First-principles data

The (001) face of TiPdP (titanium palladium phosphide) in Pnma (3.6 Å film) was studied in hybrid DFT (HSE06) (remark: doubtful: it includes the strain energy of another functional's geometry), where its surface formation energy equals 1.86 J/m2. The (110) face of PtPd8As2 (platinum palladium arsenide) in C2/m (7.7 Å film) was studied in DFT (r2SCAN), where its density of states within about 0.2 eV of the Fermi energy equals 0.576 states/eV per atom. Within r2SCAN+SOC, the (001) surface of WMo2Si6 in Fmmm (13.6 Å film) is found to have a surface formation energy of 2.29 J/m2. Within hybrid DFT (HSE06), the (110) face of NaPbIrH6 (sodium lead iridium hydride) in F-43m (7.8 Å film) is found to have an ionization potential (IP) of 5.24 eV. The neutral Se vacancy in a sheet of SiSbSe3 (30-atom cell) was studied in DFT (r2SCAN), where its calculated largest spacing between adjacent energy levels near the Fermi level equals 0.905 eV and its calculated energy gap between occupied and unoccupied states equals 0.905 eV. Within r2SCAN+rVV10, the neutral O vacancy (site 4 of 6) in Sc3ZrO6 (scandium zirconium oxide) in P21/m (40-atom cell) is found to have a density of states within about 0.4 eV of the Fermi energy of 0.105 states/eV per atom. Within r2SCAN+rVV10, a Mn-for-vanadium substitution (site 1 of 3) in BaV3O8 (barium vanadium oxide) in P21/m (1 in 12) (remark: doubtful: it includes the strain energy of another functional's geometry) is found to have a substitutional energy of 4.07 eV. Within DFT (r2SCAN), ordered Ta0.1875Nb0.8125 in Amm2 is found to have a density of states within about 0.4 eV of the Fermi energy of 1.353 states/eV per atom. Ta2NbMo2S10 (tantalum niobium molybdenum sulfide) in Cm was studied in r2SCAN+D3(BJ), where its density of states within about 0.4 eV of the Fermi energy equals 0.381 states/eV per atom. Within r2SCAN+rVV10, an In-for-Zn substitution in Ca3ZnO (calcium zinc oxide) in R-3m (1 in 7) is found to have a density of states within about 0.4 eV of the Fermi energy of 0.533 states/eV per atom. Within LDA (VWN), a Pd-for-Pt substitution (site 2 of 3) in intermetallic Pt5Cu3 in R-3m (20% Pd) is found to have a density of states within about 0.4 eV of the Fermi energy of 0.738 states/eV per atom. A Mn-for-Co substitution in intermetallic IrRhCoCu in P3m1 (1 in 9) was studied in MACE-MPA-0 (machine-learned potential), where its substitutional energy equals -0.55 eV. Within hybrid DFT (HSE06), AuSnBi in F-43m (remark: doubtful) is found to have a density of states within about 0.2 eV of the Fermi energy of 0.338 states/eV per atom. A neutral Ni vacancy in Co5NiCu2 in Pmm2 (32-atom cell, from the pure elements) was studied in hybrid DFT (HSE06) (remark: doubtful: it includes the strain energy of another functional's geometry), where its defect formation enthalpy ΔHf equals 0.63 eV. Within DFT (r2SCAN), a slab cut parallel to the (110) plane of intermetallic Ir2Co (about 9 Å thick ({100} on the underlying cubic axes), with Rh for the outermost Co) is found to have a density of states within about 0.2 eV of the Fermi energy of 1.133 states/eV per atom, a spin polarisation near the Fermi level of -9.10 % and a largest local magnetic moment (spin contribution) of 1.978 μB. The (10-11) face of intermetallic PtAu8Ag6 in R-3 (11.7 Å film) was studied in r2SCAN+SOC, where its E_vac − EF equals 4.55 eV. The (010) face of Hf2Te3 (hafnium telluride) in P21/m (9.7 Å film) was studied in PET-OMAD-S (machine-learned potential), where its surface formation energy equals 0.77 J/m2. The neutral O vacancy in CsCO3 in R-3c (40-atom cell) was studied in DFT (LDA) (remark: doubtful: the moment doesn't fit the electron count, so bands are partly filled on this k-mesh), where its calculated largest spacing between adjacent energy levels near the Fermi level equals 3.618 eV and its calculated energy gap between occupied and unoccupied states equals 0.000 eV. Within rev-vdW-DF2, a sheet of Bi2Te3-type In2Te3 in R-3m (3 layers) (remark: doubtful) is found to have a density of states within about 0.2 eV of the Fermi energy of 0.371 states/eV per atom. A (110) film of Zr3Fe2Cu (about 9 Å thick) was studied in hybrid DFT (HSE06), where its calculated energy gap equals 0.00 eV. Within DFT (r2SCAN), a Na-for-Ti substitution in intermetallic TiPd2 in I4/mmm (1 in 9) is found to have a density of states within about 0.4 eV of the Fermi energy of 0.624 states/eV per atom. intermetallic Ta2VMo3 in P4/mmm was studied in PET-MAD-S 1.6 (machine-learned potential), where its Hill-averaged shear modulus GH equals 69.28 GPa, its polycrystalline Young's modulus (Hill) equals 184.1 GPa, its second-order elastic constant C11 equals 301.5 GPa, its second-order elastic constant C12 equals 117.1 GPa, its second-order elastic constant C13 equals 118.1 GPa and its second-order elastic constant C33 equals 299.2 GPa. Neutral Sn on the Pd site in intermetallic Pd2CuSn in P4/mmm (32-atom cell, from the pure elements) was studied in DFT (r2SCAN) (remark: doubtful), where its defect formation enthalpy ΔHf equals 2.00 eV. Within hybrid DFT (HSE06), the (101) face of Mn2GeSe4 in I-42m (10.1 Å film) (remark: not the ground state; doubtful: this k-mesh is coarse for a metal) is found to have an electron affinity of 4.33 eV. CsRbI2Cl12 in R-3m was studied in DFT (r2SCAN), where its calculated energy gap equals 2.25 eV. Within DD-RSH-CAM, an As-for-S substitution (site 2 of 2) in ZnIn2S2Se2 in P1 (1 in 10) is found to have a calculated largest spacing between adjacent energy levels near the Fermi level of 1.755 eV, a calculated energy gap between occupied and unoccupied states of 1.755 eV, a net spin magnetization integrated over the cell of 1 μB and a largest local magnetic moment (spin contribution) of 0.430 μB. Within DFT (r2SCAN), a P-for-O substitution (site 6 of 8) in Al2TaNbO8 (aluminum tantalum niobium oxide) in Cm (12.5% P) is found to have a lattice parameter a of 12.15 Å, a b of 3.748 Å, a c-axis length of 7.137 Å, a mean distance between the dopant and its 2 nearest neighbours of 2.304 Å and a volume change per atom of 10.01 %. Within HSEsol, intermetallic ScTi2Ru3 in P4/mmm is found to have a density of states within about 0.4 eV of the Fermi energy of 0.286 states/eV per atom. A Hf-for-W substitution in intermetallic NbWCr2 in P4/mmm (1 in 8) was studied in DFT (r2SCAN), where its substitutional energy equals 0.48 eV. Within HISS, the (110) face of intermetallic TaCu2Al in P4mm (8.0 Å film) is found to have an E_vac − EF of 4.40 eV. The neutral In vacancy in TlSe-type In0.5Ga0.5Se in I4/mcm (32-atom cell, from the pure elements) was studied in PET-OMat-S (machine-learned potential), where its defect formation enthalpy ΔHf equals 0.47 eV. The neutral Bi vacancy (site 1 of 2) in CaBi2ZrO6 (calcium bismuth zirconium oxide) in R3 (30-atom cell) was studied in mBEEF, where its calculated largest spacing between adjacent energy levels near the Fermi level equals 1.723 eV and its calculated energy gap between occupied and unoccupied states equals 0.232 eV.